DFT results

With harmonic transition-state theory on optB88-vdW//rev-vdW-DF2, we obtain for the reaction CH2* + O* → CH* + OH* on Ir(211) (remark: the same calculation in rev-vdW-DF2 missed its lab check on barriers) a log10 of the forward rate constant in site⁻¹ s⁻¹ at 200 °C and unit coverages of -4.3, a log10 of the forward rate constant in site⁻¹ s⁻¹ at 300 °C and unit coverages of -1.3, a log10 of the forward rate constant in site⁻¹ s⁻¹ at 400 °C and unit coverages of 0.8 and a log10 of the reverse rate constant in s⁻¹ at 300 °C, per site at unit coverages of -1.3.
With harmonic transition-state theory on r2SCAN+rVV10//rev-vdW-DF2, we obtain for the reaction Ru(tmm)(CO)3* → Ru(CH2C(CH)CH2)(CO)3* + H* on Ru(0001) precovered with 7.5 NH per nm² (1.59 nm² cell, tmm: trimethylenemethane) (remark: the same calculation in rev-vdW-DF2 missed its lab check on clean surfaces' barriers; may be too fast, as any rise to the separated fragments isn't counted) a base-10 logarithm of the forward reaction rate constant in s⁻¹ at 200 °C of 9.0, a base-10 logarithm of the forward reaction rate constant in s⁻¹ at 300 °C of 9.7, a base-10 logarithm of the forward reaction rate constant in s⁻¹ at 400 °C of 10.3 and a log10(sr) at 300 °C, with sr the reactive sticking coefficient without blocking by the layer of 0.0.
Calculations on the reaction MoOCl4* + SiI3* → MoOCl3* + SiClI3* on Si-terminated Mo3Si(110) with harmonic transition-state theory on r2SCAN+rVV10//rev-vdW-DF2 (remark: the same calculation in rev-vdW-DF2 missed its lab check on barriers) yield a log10 of the forward rate constant in site⁻¹ s⁻¹ at 200 °C and unit coverages of -0.5, a log10 of the forward rate constant in site⁻¹ s⁻¹ at 300 °C and unit coverages of 1.9, a log10 of the forward rate constant in site⁻¹ s⁻¹ at 400 °C and unit coverages of 3.5 and a log10 of the reverse rate constant in s⁻¹ at 300 °C, per site at unit coverages of -0.1.
With harmonic transition-state theory on rev-vdW-DF2, we obtain for NH3* + F* → NH2* + HF* on Mo(110) predosed to 10.7 F per nm² (in-plane cell area 1.12 nm²) (remark: this method missed its lab check on clean surfaces' barriers; the layer rearranges into a higher form than its reference, and a lower one may exist; the layer has a lower arrangement that the search missed) a log10 of the forward rate constant in site⁻¹ s⁻¹ at 200 °C and unit coverages of 1.7, a log10 of the forward rate constant in site⁻¹ s⁻¹ at 300 °C and unit coverages of 3.6 and a log10 of the forward rate constant in site⁻¹ s⁻¹ at 400 °C and unit coverages of 4.9.
With harmonic transition-state theory on rev-vdW-DF2, we obtain for the loss of one H atom from adsorbed CNH2 to the Al/Co-terminated CoAl(110) surface, leaving CNH* and H* (remark: this method missed its lab check on barriers) a base-10 logarithm of the forward reaction rate constant in s⁻¹ at 200 °C of -0.2, a base-10 logarithm of the forward reaction rate constant in s⁻¹ at 300 °C of 2.1, a base-10 logarithm of the forward reaction rate constant in s⁻¹ at 400 °C of 3.7 and a log10 of the reverse rate constant in s⁻¹ at 300 °C, per site at unit coverages of 0.4.
With harmonic transition-state theory on rev-vdW-DF2, we obtain for the reaction WCl2* + H* → WCl* + HCl* on W(110) (remark: this method missed its lab check on barriers; only an estimate, as no saddle converged) a log10 of the forward rate constant in site⁻¹ s⁻¹ at 200 °C and unit coverages of -13.9, a log10 of the forward rate constant in site⁻¹ s⁻¹ at 300 °C and unit coverages of -8.6, a log10 of the forward rate constant in site⁻¹ s⁻¹ at 400 °C and unit coverages of -5.0 and a log10 of the reverse rate constant in s⁻¹ at 300 °C, per site at unit coverages of 10.8.
With harmonic transition-state theory on optB88-vdW//rev-vdW-DF2, we obtain for the reaction TiCpCl3* → Ti(cyclo[CCHCHCHCH])Cl3* + H* on Si-terminated C49-TiSi2(021) (axes a < c < b) (remark: the same calculation in rev-vdW-DF2 missed its lab check on barriers; further bonds break past the saddle) a base-10 logarithm of the forward reaction rate constant in s⁻¹ at 200 °C of 3.5, a base-10 logarithm of the forward reaction rate constant in s⁻¹ at 300 °C of 5.0, a base-10 logarithm of the forward reaction rate constant in s⁻¹ at 400 °C of 6.0, a log10 of the reverse rate constant in s⁻¹ at 300 °C, per site at unit coverages of -2.5 and a log10 of the reactive sticking probability at 300 °C of -7.9.
With harmonic transition-state theory on rev-vdW-DF2, we obtain for the reaction Si(CH3)(N(C(CH3)(NCH(CH3)2))(CH(CH3)2))* → iPr-amd* + SiCH3* on Cu(111) (iPr-amd: N,N'-diisopropylacetamidinate) (remark: this method missed its lab check on barriers) a base-10 logarithm of the forward reaction rate constant in s⁻¹ at 200 °C of 6.9, a base-10 logarithm of the forward reaction rate constant in s⁻¹ at 300 °C of 7.8, a base-10 logarithm of the forward reaction rate constant in s⁻¹ at 400 °C of 8.4 and a log10 of the reverse rate constant in s⁻¹ at 300 °C, per site at unit coverages of 8.9.
Calculations on the surface reaction MoO2Cl2* + SiI3* ⟶ MoO2Cl* + SiClI3* on the Si-terminated tetragonal MoSi2(112) slab with harmonic transition-state theory on r2SCAN+rVV10//rev-vdW-DF2 (remark: the same calculation in rev-vdW-DF2 missed its lab check on barriers; close to its periodic image, so may depend on the cell's size; only an estimate, as no saddle converged) yield a log10 of the forward rate constant in site⁻¹ s⁻¹ at 200 °C and unit coverages of -0.1, a log10 of the forward rate constant in site⁻¹ s⁻¹ at 300 °C and unit coverages of 2.1 and a log10 of the forward rate constant in site⁻¹ s⁻¹ at 400 °C and unit coverages of 3.6.
Calculations on the reaction N2O* → NO* + N* on Rh(111) with harmonic transition-state theory on r2SCAN+rVV10//rev-vdW-DF2 (remark: the same calculation in rev-vdW-DF2 missed its lab check on barriers; the slab's lower magnetic state isn't used) yield a base-10 logarithm of the forward reaction rate constant in s⁻¹ at 200 °C of 11.2, a base-10 logarithm of the forward reaction rate constant in s⁻¹ at 300 °C of 11.4, a base-10 logarithm of the forward reaction rate constant in s⁻¹ at 400 °C of 11.6, a log10 of the reverse rate constant in s⁻¹ at 300 °C, per site at unit coverages of -6.3 and a log10 of the reactive sticking probability at 300 °C of 0.0.
Calculations on the loss of one H atom from adsorbed CH2OH to the Al/Ir-terminated IrAl(110) surface, leaving HCHO* and H* with harmonic transition-state theory on optB88-vdW//rev-vdW-DF2 (remark: the same calculation in rev-vdW-DF2 missed its lab check on barriers) yield a base-10 logarithm of the forward reaction rate constant in s⁻¹ at 200 °C of 9.2, a base-10 logarithm of the forward reaction rate constant in s⁻¹ at 300 °C of 9.8, a base-10 logarithm of the forward reaction rate constant in s⁻¹ at 400 °C of 10.2 and a log10 of the reverse rate constant in s⁻¹ at 300 °C, per site at unit coverages of 5.7.
With harmonic transition-state theory on RPBE//rev-vdW-DF2, we obtain for the reaction TaI3* → TaI2* + I* on Si-terminated TaSi2(10-12) (remark: the surface itself rearranges) a base-10 logarithm of the forward reaction rate constant in s⁻¹ at 200 °C of 9.3, a base-10 logarithm of the forward reaction rate constant in s⁻¹ at 300 °C of 9.9, a base-10 logarithm of the forward reaction rate constant in s⁻¹ at 400 °C of 10.4 and a log10 of the reverse rate constant in s⁻¹ at 300 °C, per site at unit coverages of 13.1.